Calculated properties

At the r2SCAN+D3(BJ) level, a neutral O vacancy (site 2 of 2) in TiVO₃ (R32, rhombohedral) (supercell of 40 atoms) shows a M_tot per cell of 0.000 μ_B and a largest local spin magnetic moment μ_spin of 1.913 μ_B.
At the r²SCAN level, Ca2ZnGa3Al4 (P-4m2) shows a unit-cell parameter a of 4.248 angstrom and a c of 10.94 angstrom.
At the r²SCAN level, a neutral H interstitial in BaRuSbO6 (P312) (27-atom cell) shows a maximum displacement of a host atom from its unrelaxed position of 0.234 angstrom.
At the GGA-PBEsol level, a (0001) slab of lithium arsenide (P6₃/mmc, hexagonal) (7.8-Å-thick slab) shows a surface formation energy of 0.5 J/m^2.